Relaxed structures from a DFT study of interstitial Cr at the Frank partial of vacancy type in Si (Fd-3m)

They can include metastable forms and reference structures, such as a clean host or a free molecule. Learned potentials proposed many of the starting structures, and made any amorphous part.

The defect in the dipole's cell (CrSi616, net moment 4 μB), relaxed in r2SCAN:
617
Lattice="21.269 -20.057 -2.2998 19.0102 20.057 1.6686 0 0 15.3992" pbc="T T T"
Si 34.017 -6.036 -0.585
Si 34.031 -3.636 -0.61
Si 29.473 -3.302 -0.562
Si 36.272 -2.782 -0.618
Si 31.841 -7.05 -0.548
Si 22.986 -13.4 -0.357
Si 23.007 -11.054 -0.361
Si 29.709 -10.604 -0.441
Si 25.231 -10.202 -0.389
Si 25.242 -7.859 -0.386
Si 20.734 -7.294 -0.354
Si 27.419 -6.902 -0.42
Si 27.453 -4.567 -0.396
Si 22.932 -4.217 -0.359
Si 18.606 -1.134 -0.368
Si 18.435 -17.275 -0.333
Si 20.707 -16.527 -0.342
Si 20.732 -14.179 -0.337
Si 16.191 -13.305 -0.298
Si 16.2 -10.945 -0.291
Si 18.481 -10.332 -0.326
Si 18.495 -8.014 -0.334
Si 14.015 -6.874 -0.291
Si 20.729 -4.986 -0.35
Si 14.034 -4.541 -0.327
Si 16.34 -4.164 -0.342
Si 22.815 -1.932 -0.311
Si 24.944 -1.125 -0.256
Si 11.756 -9.705 -0.192
Si 11.726 -7.319 -0.161
Si 7.354 -6.048 -0.083
Si 24.86 1.141 -0.132
Si 7.388 -3.631 -0.041
Si 9.658 -2.882 -0.046
Si 2.819 -0.38 0.046
Si 27.138 1.392 0.042
Si 7.311 0.439 0.133
Si 9.547 -0.347 0.243
Si 32.999 -0.404 1.216
Si 30.806 0.474 1.185
Si 30.715 -3.889 1.332
Si 32.892 -2.845 1.308
Si 13.184 -1.364 1.276
Si 39.704 -0.378 1.311
Si 37.459 0.399 1.29
Si 30.704 -6.323 1.383
Si 15.463 -1.134 1.433
Si 30.64 2.976 1.405
Si 32.907 3.691 1.378
Si 32.929 6.102 1.412
Si 26.367 -13.265 1.543
Si 26.39 -10.891 1.531
Si 28.573 -9.897 1.496
Si 28.603 -7.513 1.49
Si 24.109 -7.15 1.547
Si 26.299 -3.893 1.538
Si 15.431 1.132 1.53
Si 28.551 7.366 1.489
Si 28.518 9.752 1.52
Si 21.859 -17.287 1.581
Si 24.118 -16.492 1.573
Si 17.318 -14.117 1.619
Si 24.137 -14.13 1.565
Si 19.594 -13.42 1.594
Si 19.617 -11.082 1.595
Si 21.869 -10.32 1.569
Si 15.107 -10.086 1.642
Si 21.884 -7.987 1.57
Si 15.104 -7.742 1.628
Si 17.394 -7.236 1.594
Si 17.417 -4.938 1.583
Si 24.109 -4.822 1.564
Si 19.636 -4.223 1.578
Si 12.964 -3.65 1.596
Si 19.635 -1.917 1.557
Si 21.786 -1.151 1.61
Si 17.538 1.952 1.603
Si 26.252 4.574 1.64
Si 26.263 6.91 1.61
Si 24.076 10.986 1.616
Si 24.089 13.347 1.626
Si 12.833 -10.634 1.715
Si 26.094 -1.593 1.702
Si 21.707 1.148 1.675
Si 17.357 4.231 1.679
Si 23.951 4.18 1.654
Si 12.772 4.423 1.74
Si 19.557 5.008 1.668
Si 19.544 7.315 1.676
Si 14.986 7.812 1.716
Si 21.782 8.042 1.654
Si 15.015 10.172 1.718
Si 21.795 10.361 1.65
Si 17.244 11.046 1.688
Si 17.271 13.399 1.686
Si 19.528 14.189 1.665
Si 19.558 16.539 1.672
Si 21.831 17.294 1.663
Si 8.409 -6.99 1.826
Si 10.654 -6.362 1.788
Si 10.659 -3.944 1.837
Si 23.852 1.906 1.77
Si 12.798 6.801 1.756
Si 10.556 10.6 1.774
Si 3.971 -3.549 1.913
Si 6.243 -2.8 1.901
Si 3.993 2.799 1.948
Si 10.693 3.144 1.934
Si 6.229 3.657 1.938
Si 6.237 6.05 1.914
Si 8.416 7.05 1.882
Si 6.194 -0.388 2.032
Si 27.701 0.117 2.015
Si 3.957 0.407 1.984
Si 10.567 0.679 2.225
Si 29.728 -0.66 2.963
Si 12.608 -0.117 3.144
Si 34.029 -3.642 3.237
Si 36.27 -2.784 3.232
Si 36.328 -0.39 3.208
Si 34.1 0.418 3.168
Si 31.85 -7.056 3.302
Si 34.023 -6.041 3.266
Si 29.586 -3.136 3.253
Si 34.036 2.833 3.284
Si 36.304 3.576 3.27
Si 29.712 -10.608 3.412
Si 27.473 -6.802 3.423
Si 27.505 -4.422 3.44
Si 16.467 -1.895 3.375
Si 14.222 1.587 3.45
Si 29.62 4.007 3.356
Si 29.62 6.419 3.395
Si 31.867 7.036 3.354
Si 18.44 -17.273 3.519
Si 20.713 -16.522 3.509
Si 20.739 -14.171 3.514
Si 22.995 -13.385 3.493
Si 23.023 -11.033 3.489
Si 18.475 -10.338 3.525
Si 25.251 -10.164 3.461
Si 18.489 -8.02 3.517
Si 25.282 -7.805 3.462
Si 20.727 -7.298 3.498
Si 20.721 -4.991 3.503
Si 14.034 -4.54 3.522
Si 16.34 -4.164 3.507
Si 22.92 -4.219 3.496
Si 18.613 -1.134 3.474
Si 18.546 1.166 3.53
Si 25.172 7.779 3.539
Si 25.168 10.124 3.531
Si 27.441 10.68 3.462
Si 16.182 -13.316 3.552
Si 16.194 -10.954 3.559
Si 14.015 -6.873 3.558
Si 22.763 -1.937 3.554
Si 24.875 -1.123 3.618
Si 20.688 1.936 3.588
Si 27.319 3.68 3.566
Si 13.973 3.872 3.64
Si 20.652 4.242 3.587
Si 16.161 4.824 3.614
Si 22.87 4.959 3.578
Si 16.154 7.151 3.632
Si 22.886 7.259 3.573
Si 18.381 7.999 3.606
Si 18.396 10.331 3.608
Si 13.872 10.893 3.648
Si 20.65 11.102 3.58
Si 13.893 13.272 3.636
Si 20.675 13.44 3.584
Si 16.124 14.141 3.613
Si 22.952 14.146 3.559
Si 16.146 16.505 3.607
Si 18.406 17.302 3.6
Si 11.756 -9.705 3.657
Si 11.725 -7.318 3.688
Si 24.84 1.145 3.72
Si 11.662 7.494 3.694
Si 11.695 9.885 3.691
Si 7.353 -6.046 3.766
Si 7.388 -3.631 3.808
Si 9.658 -2.882 3.803
Si 9.558 6.319 3.805
Si 2.818 -0.381 3.897
Si 0.572 0.393 3.875
Si 27.118 1.385 3.873
Si 7.366 2.873 3.866
Si 9.548 3.889 3.853
Si 7.312 0.438 3.983
Si 9.548 -0.348 4.093
Si 30.727 0.374 4.953
Si 13.19 -1.364 5.126
Si 32.963 -0.416 5.056
Si 37.46 0.399 5.143
Si 30.712 -6.318 5.228
Si 30.728 -3.883 5.184
Si 32.905 -2.856 5.167
Si 39.705 -0.378 5.162
Si 30.617 2.92 5.229
Si 32.887 3.666 5.223
Si 28.574 -9.884 5.339
Si 28.609 -7.494 5.335
Si 15.471 -1.133 5.281
Si 32.918 6.085 5.262
Si 28.548 7.369 5.341
Si 21.863 -17.286 5.43
Si 24.12 -16.489 5.422
Si 24.14 -14.126 5.414
Si 19.593 -13.419 5.443
Si 26.368 -13.259 5.391
Si 19.619 -11.081 5.444
Si 26.394 -10.883 5.379
Si 21.873 -10.314 5.418
Si 21.891 -7.982 5.417
Si 17.39 -7.237 5.444
Si 24.118 -7.138 5.392
Si 17.413 -4.94 5.434
Si 24.119 -4.81 5.409
Si 19.631 -4.223 5.429
Si 26.309 -3.859 5.387
Si 12.964 -3.649 5.446
Si 19.614 -1.917 5.416
Si 15.432 1.132 5.378
Si 28.516 9.755 5.371
Si 17.316 -14.119 5.468
Si 15.104 -10.088 5.491
Si 15.101 -7.744 5.478
Si 21.757 -1.149 5.476
Si 21.694 1.152 5.524
Si 17.539 1.952 5.45
Si 17.357 4.231 5.528
Si 23.944 4.186 5.506
Si 26.246 4.579 5.485
Si 19.557 5.008 5.516
Si 26.26 6.913 5.457
Si 19.544 7.315 5.524
Si 21.782 8.04 5.501
Si 21.795 10.36 5.498
Si 17.244 11.046 5.538
Si 24.074 10.988 5.462
Si 24.088 13.348 5.474
Si 17.27 13.399 5.535
Si 19.527 14.189 5.514
Si 19.556 16.539 5.522
Si 21.831 17.293 5.513
Si 12.831 -10.637 5.564
Si 10.654 -6.361 5.637
Si 26.076 -1.569 5.556
Si 23.836 1.915 5.62
Si 12.773 4.423 5.591
Si 12.798 6.802 5.606
Si 14.987 7.812 5.566
Si 15.015 10.173 5.567
Si 10.558 10.596 5.625
Si 8.408 -6.986 5.674
Si 10.66 -3.943 5.686
Si 8.418 7.047 5.733
Si 3.972 -3.55 5.762
Si 6.243 -2.801 5.751
Si 3.959 0.406 5.833
Si 3.994 2.799 5.797
Si 10.694 3.143 5.784
Si 6.23 3.657 5.788
Si 6.239 6.049 5.764
Si 6.195 -0.388 5.882
Si 27.685 0.144 5.865
Si 10.569 0.678 6.075
Si 29.707 -0.66 6.825
Si 12.611 -0.117 6.993
Si 34.076 0.413 7.008
Si 34.027 -6.041 7.119
Si 34.038 -3.644 7.096
Si 29.578 -3.13 7.098
Si 36.274 -2.783 7.085
Si 36.313 -0.388 7.053
Si 34.029 2.828 7.13
Si 36.3 3.574 7.117
Si 31.85 -7.047 7.153
Si 16.463 -1.895 7.231
Si 29.618 3.987 7.191
Si 29.619 6.408 7.238
Si 31.864 7.032 7.202
Si 22.995 -13.384 7.342
Si 23.024 -11.032 7.337
Si 29.712 -10.604 7.255
Si 25.252 -10.162 7.309
Si 25.283 -7.803 7.308
Si 20.729 -7.296 7.344
Si 27.473 -6.799 7.27
Si 20.724 -4.989 7.35
Si 27.505 -4.42 7.288
Si 22.925 -4.215 7.342
Si 18.608 -1.133 7.337
Si 14.226 1.587 7.3
Si 27.438 10.687 7.309
Si 18.441 -17.273 7.365
Si 20.713 -16.521 7.357
Si 20.74 -14.171 7.362
Si 16.182 -13.315 7.401
Si 16.194 -10.953 7.408
Si 18.476 -10.337 7.373
Si 18.49 -8.018 7.365
Si 14.015 -6.873 7.408
Si 14.033 -4.54 7.372
Si 16.338 -4.163 7.358
Si 22.76 -1.934 7.408
Si 18.539 1.167 7.381
Si 20.679 1.938 7.439
Si 27.312 3.698 7.412
Si 20.649 4.244 7.438
Si 22.865 4.963 7.431
Si 22.883 7.262 7.424
Si 25.167 7.788 7.382
Si 25.165 10.13 7.377
Si 20.651 11.1 7.43
Si 20.675 13.439 7.434
Si 22.952 14.144 7.409
Si 18.406 17.302 7.45
Si 11.755 -9.703 7.505
Si 11.725 -7.317 7.537
Si 24.869 -1.114 7.478
Si 13.974 3.871 7.49
Si 16.162 4.824 7.464
Si 16.155 7.152 7.482
Si 11.663 7.494 7.545
Si 18.382 7.998 7.456
Si 11.697 9.885 7.543
Si 18.397 10.331 7.457
Si 13.874 10.892 7.499
Si 13.896 13.271 7.489
Si 16.126 14.14 7.465
Si 16.145 16.504 7.458
Si 7.353 -6.047 7.617
Si 24.82 1.153 7.569
Si 7.388 -3.631 7.659
Si 9.659 -2.882 7.654
Si 2.821 -0.381 7.746
Si 0.576 0.394 7.724
Si 27.093 1.413 7.714
Si 7.366 2.872 7.716
Si 9.549 3.887 7.703
Si 9.56 6.316 7.655
Si 7.313 0.438 7.832
Si 9.549 -0.348 7.942
Si 30.727 0.367 8.817
Si 32.968 -0.412 8.915
Si 30.737 -3.874 9.022
Si 32.913 -2.848 9.023
Si 13.185 -1.363 8.977
Si 39.705 -0.378 9.006
Si 37.461 0.399 8.985
Si 30.706 -6.317 9.082
Si 15.464 -1.133 9.134
Si 30.614 2.923 9.075
Si 32.885 3.666 9.071
Si 32.917 6.085 9.11
Si 26.368 -13.262 9.238
Si 26.392 -10.887 9.226
Si 28.574 -9.892 9.184
Si 28.606 -7.505 9.178
Si 24.116 -7.138 9.238
Si 26.312 -3.857 9.237
Si 15.433 1.132 9.232
Si 28.545 7.379 9.178
Si 28.515 9.761 9.214
Si 21.86 -17.286 9.279
Si 24.119 -16.491 9.271
Si 17.318 -14.116 9.316
Si 24.139 -14.129 9.263
Si 19.595 -13.418 9.291
Si 19.619 -11.079 9.292
Si 21.873 -10.314 9.266
Si 15.107 -10.084 9.34
Si 21.89 -7.981 9.263
Si 15.104 -7.741 9.327
Si 17.393 -7.235 9.293
Si 17.416 -4.938 9.283
Si 24.121 -4.807 9.257
Si 19.634 -4.222 9.278
Si 12.964 -3.649 9.296
Si 19.625 -1.917 9.273
Si 21.772 -1.148 9.338
Si 17.541 1.953 9.306
Si 26.236 4.606 9.323
Si 26.255 6.933 9.3
Si 21.795 10.361 9.349
Si 24.075 10.985 9.314
Si 24.089 13.346 9.325
Si 12.833 -10.631 9.412
Si 26.094 -1.559 9.402
Si 21.685 1.152 9.374
Si 17.357 4.232 9.38
Si 23.94 4.19 9.357
Si 12.774 4.422 9.44
Si 19.557 5.008 9.369
Si 19.544 7.315 9.376
Si 14.988 7.812 9.416
Si 21.783 8.042 9.354
Si 15.016 10.173 9.419
Si 17.245 11.046 9.388
Si 17.271 13.398 9.387
Si 19.528 14.188 9.365
Si 19.557 16.538 9.371
Si 21.831 17.292 9.363
Si 8.409 -6.99 9.525
Si 10.654 -6.362 9.488
Si 10.659 -3.944 9.537
Si 23.822 1.917 9.472
Si 12.8 6.8 9.456
Si 10.558 10.602 9.474
Si 3.972 -3.55 9.612
Si 6.243 -2.801 9.601
Si 3.994 2.8 9.647
Si 10.694 3.142 9.634
Si 6.23 3.657 9.637
Si 6.239 6.05 9.612
Si 8.418 7.049 9.579
Si 6.195 -0.389 9.732
Si 27.671 0.191 9.694
Si 3.959 0.407 9.683
Si 10.568 0.678 9.925
Si 29.674 -0.608 10.691
Si 12.608 -0.117 10.844
Si 29.551 -3.238 10.944
Si 36.273 -2.783 10.935
Si 36.329 -0.389 10.899
Si 34.101 0.415 10.855
Si 31.844 -7.054 11.004
Si 34.019 -6.038 10.973
Si 34.033 -3.638 10.956
Si 34.036 2.831 10.975
Si 36.304 3.577 10.964
Si 29.611 4.031 11.015
Si 31.866 7.04 11.049
Si 29.71 -10.607 11.104
Si 27.445 -6.857 11.112
Si 27.478 -4.497 11.132
Si 16.462 -1.895 11.08
Si 29.615 6.435 11.076
Si 18.437 -17.273 11.216
Si 20.71 -16.524 11.207
Si 20.736 -14.175 11.212
Si 22.99 -13.392 11.191
Si 16.19 -13.305 11.249
Si 23.015 -11.044 11.186
Si 18.48 -10.333 11.222
Si 25.241 -10.184 11.156
Si 18.494 -8.015 11.215
Si 25.26 -7.833 11.155
Si 20.732 -7.294 11.194
Si 20.726 -4.987 11.199
Si 14.034 -4.54 11.222
Si 16.34 -4.164 11.208
Si 22.928 -4.216 11.193
Si 18.606 -1.132 11.185
Si 18.546 1.168 11.236
Si 14.223 1.587 11.151
Si 27.305 3.751 11.247
Si 25.171 7.783 11.241
Si 25.167 10.126 11.232
Si 27.44 10.681 11.162
Si 16.199 -10.946 11.257
Si 14.016 -6.873 11.258
Si 22.794 -1.933 11.267
Si 24.917 -1.124 11.342
Si 20.688 1.938 11.298
Si 13.973 3.872 11.341
Si 20.651 4.245 11.291
Si 16.162 4.824 11.315
Si 22.868 4.965 11.284
Si 16.155 7.152 11.333
Si 22.885 7.264 11.276
Si 18.382 7.998 11.307
Si 18.397 10.331 11.308
Si 20.651 11.101 11.281
Si 13.895 13.272 11.344
Si 20.676 13.44 11.284
Si 16.125 14.14 11.316
Si 22.953 14.144 11.259
Si 16.148 16.504 11.31
Si 18.408 17.302 11.3
Si 11.757 -9.704 11.356
Si 11.726 -7.317 11.387
Si 24.809 1.147 11.416
Si 11.663 7.493 11.393
Si 11.697 9.883 11.39
Si 13.874 10.893 11.351
Si 7.354 -6.048 11.467
Si 7.388 -3.632 11.509
Si 9.658 -2.882 11.504
Si 27.065 1.477 11.523
Si 9.559 6.318 11.502
Si 2.818 -0.381 11.595
Si 0.572 0.394 11.572
Si 7.366 2.873 11.565
Si 9.548 3.889 11.552
Si 7.312 0.438 11.682
Si 9.548 -0.348 11.793
Si 30.801 0.536 12.594
Si 13.184 -1.364 12.827
Si 32.978 -0.393 12.755
Si 37.46 0.4 12.838
Si 30.677 -6.35 12.928
Si 30.717 -3.917 12.909
Si 32.883 -2.839 12.87
Si 39.704 -0.377 12.859
Si 30.626 3.003 12.89
Si 32.904 3.689 12.913
Si 28.566 -9.907 13.036
Si 28.579 -7.528 13.034
Cr 28.975 -1.806 12.951
Si 15.463 -1.134 12.984
Si 32.926 6.102 12.958
Si 28.55 7.369 13.038
Si 21.859 -17.288 13.129
Si 24.117 -16.494 13.121
Si 24.135 -14.133 13.113
Si 19.593 -13.421 13.141
Si 26.364 -13.269 13.089
Si 19.617 -11.082 13.143
Si 26.384 -10.898 13.077
Si 21.869 -10.321 13.117
Si 21.886 -7.989 13.114
Si 17.395 -7.235 13.143
Si 24.111 -7.156 13.091
Si 17.417 -4.938 13.133
Si 24.115 -4.826 13.106
Si 19.636 -4.222 13.128
Si 26.317 -3.901 13.092
Si 12.964 -3.65 13.146
Si 19.624 -1.917 13.118
Si 15.431 1.131 13.081
Si 28.518 9.754 13.07
Si 17.317 -14.115 13.167
Si 15.108 -10.085 13.191
Si 15.105 -7.741 13.177
Si 26.209 -1.578 13.232
Si 21.771 -1.148 13.178
Si 21.703 1.153 13.232
Si 17.539 1.953 13.156
Si 17.357 4.232 13.23
Si 23.948 4.19 13.209
Si 26.25 4.588 13.198
Si 19.557 5.008 13.219
Si 26.261 6.92 13.164
Si 19.544 7.315 13.227
Si 21.783 8.042 13.205
Si 21.795 10.361 13.2
Si 17.244 11.046 13.238
Si 24.076 10.985 13.166
Si 24.089 13.346 13.176
Si 17.271 13.399 13.237
Si 19.528 14.189 13.214
Si 19.558 16.539 13.222
Si 21.832 17.293 13.213
Si 12.834 -10.632 13.264
Si 10.654 -6.362 13.338
Si 23.846 1.919 13.333
Si 12.772 4.424 13.29
Si 12.798 6.802 13.306
Si 14.987 7.812 13.266
Si 15.016 10.172 13.269
Si 10.558 10.597 13.321
Si 8.409 -6.99 13.375
Si 10.66 -3.944 13.387
Si 8.417 7.048 13.428
Si 3.972 -3.55 13.462
Si 6.243 -2.8 13.451
Si 27.744 0.315 13.489
Si 3.957 0.406 13.532
Si 3.993 2.799 13.496
Si 10.693 3.145 13.484
Si 6.229 3.656 13.486
Si 6.238 6.049 13.461
Si 6.194 -0.388 13.581
Si 10.567 0.679 13.775
Si 29.856 -0.284 14.554
Si 12.607 -0.116 14.694
Si 34.096 0.425 14.704
Si 36.324 -0.387 14.753
Si 34.028 2.84 14.829
Si 36.299 3.578 14.816
Si 16.461 -1.896 14.929
Si 29.635 4 14.891
Si 29.623 6.414 14.939
Si 31.869 7.038 14.902
Si 14.222 1.587 15
Si 27.441 10.68 15.012
Si 18.545 1.166 15.083
Si 20.687 1.937 15.145
Si 27.331 3.688 15.119
Si 20.652 4.244 15.14
Si 22.87 4.963 15.133
Si 22.885 7.262 15.126
Si 25.172 7.783 15.094
Si 25.168 10.126 15.083
Si 20.651 11.101 15.131
Si 20.676 13.44 15.134
Si 22.953 14.145 15.109
Si 18.408 17.302 15.149
Si 13.973 3.872 15.19
Si 16.161 4.824 15.165
Si 16.155 7.152 15.182
Si 11.661 7.495 15.244
Si 18.381 7.999 15.156
Si 11.695 9.886 15.242
Si 18.397 10.331 15.158
Si 13.873 10.893 15.2
Si 13.895 13.271 15.191
Si 16.125 14.141 15.165
Si 16.149 16.505 15.158
Si 0.572 0.393 15.423
Si 7.365 2.874 15.415
Si 9.547 3.89 15.402
Si 9.558 6.321 15.353
